First-principles data

With LAK on r2SCAN+rVV10 geometries, we obtain for γ-InSe (R3m) with As on 2% of the Se sites (3.4×10²⁰ cm⁻³) (bulk layered crystal, periodic array of neutral dopants, site beside 3 In (in its layer's lower half, along z), at the undoped r2SCAN+rVV10 lattice, site symmetry 3m, no spin-orbit coupling) (remark: the same calculation in HSE06 missed its lab check; another form is close in energy, and other methods may prefer it) an optical effective mass along c of the undoped host in the rigid-band approximation at the same hole concentration of 0.219 m_e and a hole optical effective mass perpendicular to c from the rigid bands of the pristine host at equal carrier density of 1.44 m_e. With r²SCAN, we obtain for InN:Sn (P6_3mc, N_Sn = 4.5×10²⁰ cm⁻³, substitutional on 1.39% of the In sublattice) (periodic array of neutral dopants, at the undoped r2SCAN lattice, no spin-orbit coupling) (remark: the same calculation in HSE06 missed its lab check) an optical effective mass along the c axis (undoped host, rigid bands, same electron concentration) of 0.314 m_e and an optical effective mass for E ⊥ c (pure host, rigid bands, equal electron count) of 0.344 m_e. Calculations on GaAlAs2 (P-4m2) with Si on 12.5% of the Al sites (1.4×10²¹ cm⁻³) (ordered alloy, periodic array of neutral dopants, at the undoped r2SCAN lattice, no spin-orbit coupling) with HSE06 on r2SCAN geometries (remark: this method missed its lab check) yield an optical effective mass along the c axis (undoped host, rigid bands, same electron concentration) of 0.390 m_e and an optical effective mass for E ⊥ c (pure host, rigid bands, equal electron count) of 0.341 m_e. Calculations on Si3Ge (P-4m2) doped with indium to 1.9×10²⁰ cm⁻³ (0.521% of the silicon sites) (ordered alloy, periodic array of neutral dopants, site beside 2 Si and 2 Ge, at the undoped r2SCAN lattice, site symmetry mm2, no spin-orbit coupling) with TASK on r2SCAN geometries (remark: the same calculation in HSE06 missed its lab check; another form is close in energy, and other methods may prefer it) yield an optical effective mass along c of the undoped host in the rigid-band approximation at the same hole concentration of 0.283 m_e and a hole optical effective mass perpendicular to c from the rigid bands of the pristine host at equal carrier density of 0.288 m_e. Calculations on Zn2SnO4 (P4122) containing 7.7×10²⁰ cm⁻³ substitutional Sb on Zn sites (3.12% site fraction) (periodic array of neutral dopants, site beside 4 O, at the undoped r2SCAN lattice, site symmetry 2, no spin-orbit coupling) with r²SCAN (remark: the same calculation in HSE06 missed its lab check) yield an optical effective mass along the c axis (undoped host, rigid bands, same electron concentration) of 0.403 m_e and an optical effective mass for E ⊥ c (pure host, rigid bands, equal electron count) of 0.397 m_e. Calculations on GaN:Zr (P6_3mc, N_Zr = 6.1×10²⁰ cm⁻³, substitutional on 1.39% of the Ga sublattice) (periodic array of neutral dopants, at the undoped r2SCAN lattice, no spin-orbit coupling) with TASK on r2SCAN geometries (remark: the same calculation in HSE06 missed its lab check) yield an optical effective mass along the c axis (undoped host, rigid bands, same electron concentration) of 0.333 m_e and an optical effective mass for E ⊥ c (pure host, rigid bands, equal electron count) of 0.379 m_e. Calculations on 2H-WSe2 (P63/mmc) with Br on 6.25% of the Se sites (2.0×10²¹ cm⁻³) (bulk layered crystal, periodic array of neutral dopants, at the undoped r2SCAN+rVV10 lattice, no spin-orbit coupling) with r2SCAN on r2SCAN+rVV10 geometries (remark: the same calculation in HSE06 missed its lab check) yield an optical effective mass along the c axis (undoped host, rigid bands, same electron concentration) of 0.604 m_e and an optical effective mass for E ⊥ c (pure host, rigid bands, equal electron count) of 0.652 m_e. With LAK on r2SCAN geometries, we obtain for Br-doped wurtzite CdSe (P6₃mc) with Br on 1.39% of the Se sites (2.4×10²⁰ cm⁻³) (periodic array of neutral dopants, at the undoped r2SCAN+rVV10 lattice, no spin-orbit coupling) (remark: the same calculation in HSE06 missed its lab check) an optical effective mass along the c axis (undoped host, rigid bands, same electron concentration) of 0.252 m_e and an optical effective mass for E ⊥ c (pure host, rigid bands, equal electron count) of 0.278 m_e. Calculations on 2H-MoSe2 (P63/mmc) with Sb on 1% of the Se sites (3.2×10²⁰ cm⁻³) (bulk layered crystal, periodic array of neutral dopants, at the undoped r2SCAN+rVV10 lattice, no spin-orbit coupling) with r2SCAN on r2SCAN+rVV10 geometries (remark: the same calculation in HSE06 missed its lab check) yield an optical effective mass along c of the undoped host in the rigid-band approximation at the same hole concentration of 1.24 m_e and a hole optical effective mass perpendicular to c from the rigid bands of the pristine host at equal carrier density of 0.864 m_e. With TASK on r2SCAN geometries, we obtain for GaAlAs2:Be (P-4m2, 12.5% of Al sites, [Be] = 1.4×10²¹ cm⁻³) (ordered alloy, periodic array of neutral dopants, at the undoped r2SCAN lattice, no spin-orbit coupling) (remark: the same calculation in HSE06 missed its lab check) an optical effective mass along c of the undoped host in the rigid-band approximation at the same hole concentration of 0.503 m_e and a hole optical effective mass perpendicular to c from the rigid bands of the pristine host at equal carrier density of 0.503 m_e. Calculations on GaAlAs2 (P-4m2) doped with sulfur to 6.8×10²⁰ cm⁻³ (3.12% of the arsenic sites) (ordered alloy, periodic array of neutral dopants, at the undoped r2SCAN lattice, no spin-orbit coupling) with r²SCAN (remark: the same calculation in HSE06 missed its lab check) yield an optical effective mass along the c axis (undoped host, rigid bands, same electron concentration) of 0.387 m_e and an optical effective mass for E ⊥ c (pure host, rigid bands, equal electron count) of 0.306 m_e. With LAK on r2SCAN geometries, we obtain for InN (space group P63mc) doped with 2.0×10²¹ cm⁻³ Sn (6.25% of the In sublattice) (periodic array of neutral dopants, at the undoped r2SCAN lattice, no spin-orbit coupling) (remark: the same calculation in HSE06 missed its lab check) an optical effective mass along the c axis (undoped host, rigid bands, same electron concentration) of 0.532 m_e and an optical effective mass for E ⊥ c (pure host, rigid bands, equal electron count) of 0.569 m_e.